Simulation summary

Q: What does hybrid DFT (HSE06) give for germanium diselenide (P3<sub>1</sub>21)?
A: The volume is 27.6 Å³/atom.

Task: estimate the DD-r2SCANH result for Sr<sub>2</sub>ScNbO<sub>6</sub> (Fm-3m).
Answer: computed band gap 5.01 eV

Task: estimate the WC result for ZrCuGa (P-6m2).
Answer: mean density of states in a window of roughly ±0.4 eV centred on E<sub>F</sub> 0.477 states/eV per atom

Task: estimate the SOGGA result for CsTlCuAgBr<sub>3</sub>Cl (P1) (remark: doubtful: it includes the strain energy of another functional's geometry).
Answer: ΔH<sub>f</sub> -0.84 eV per atom

Task: estimate the DFT (PBEsol) result for Sc<sub>2</sub>RuPd (P4/mmm).
Answer: volume 16.6 Å³/atom

Task: estimate the DFT (PBEsol) result for BaAg<sub>2</sub>Si<sub>2</sub> (I4/mmm) ((110) in-plane biaxial strain of +2%).
Answer: volume 21.4 Å³/atom

Q: What does PET-MAD-S 1.6 (machine-learned potential) give for TaNb<sub>2</sub>Au<sub>6</sub> (R-3m) (pressure: 2 GPa)?
A: The min. optical phonon freq. at Γ (imag. as negative) is 45.02 1/cm.

Q: What does hybrid DFT (HSE06) give for HfPt<sub>2</sub>Cu (I4/mmm) (remark: without LO-TO splitting)?
A: The maximum zone-center phonon frequency (no LO-TO splitting) is 177 1/cm.

Q: What does DFT (r2SCAN) give for Mg<sub>2</sub>Hf<sub>5</sub>Zr<sub>3</sub>Zn<sub>2</sub> (Imm2)?
A: The longitudinal wave velocity of the polycrystalline aggregate is 4.098 km/s, the transverse elastic wave velocity in the polycrystal is 2.257 km/s and the Debye temperature from elastic constants is 270.1 K.

Q: What does DFT (r2SCAN) give for Rb<sub>2</sub>InBiBr<sub>4</sub>Cl<sub>2</sub> (P1)?
A: The volume is 38.4 Å³/atom.

Task: estimate the SevenNet-l3i5+D3(BJ) (machine-learned potential) result for Cd<sub>2</sub>Ge<sub>2</sub>P<sub>3</sub>As (C2).
Answer: compression modulus 67 GPa

Q: What does DFT (r2SCAN) give for Zn<sub>5</sub>Se<sub>2</sub>S<sub>2</sub>Te (Imm2)?
A: The longitudinal wave velocity of the polycrystalline aggregate is 4.630 km/s, the transverse elastic wave velocity in the polycrystal is 2.489 km/s and the Debye temperature from elastic constants is 293.3 K.

Task: estimate the DFT (PBEsol) result for Cd<sub>3</sub>ZnSe<sub>3</sub>Te (Cm).
Answer: compression modulus 50 GPa

Q: What does DFT (PBEsol) give for Pd<sub>2</sub>NiIn<sub>4</sub> (R-3m)?
A: The mean density of states in a window of roughly ±0.2 eV centred on E<sub>F</sub> is 0.509 states/eV per atom.

Task: estimate the r2SCAN+D3(BJ) result for TiPtS<sub>3</sub>Se (P3m1) (+1.6% biaxial strain in (0001), no Poisson relaxation).
Answer: strain energy E<sub>s</sub> 6.040 meV atom⁻¹ and average of the two in-plane principal stresses (tension taken as positive) 2.978 GPa

Task: estimate the SOGGA result for Ti<sub>4</sub>In<sub>2</sub>CO (P-3m1).
Answer: mean density of states in a window of roughly ±0.2 eV centred on E<sub>F</sub> 0.540 states/eV per atom